First-principles data

compound	space group	case	functional	remark	isotropic ²⁷Al hyperfine coupling a [MHz]	axial ²⁷Al hyperfine coupling b (A∥ = a + 2b) [MHz]
α-Al2O3	R-3c	interstitial Ni, charge -1, spin 1/2, about C1 symmetry, nucleus: Al with 5 O at 1.83 to 2.07 Å and 1 Ni at 2.28 Å, 2.28 Å from the atom with the most spin	DD-PBE0 on HSE06 geometries	this charge is never the stable one; the isotropic part lacks core polarization	498	14.6
wurtzite AlN	P63mc	Ga on Al's site next to Hf on Al's site, charge 0, spin 1/2, about C1 symmetry, nucleus: Al with 4 N at 1.87 to 1.90 Å, 5.34 Å from the atom with the most spin	HSE	the isotropic part lacks core polarization	24.3	1.19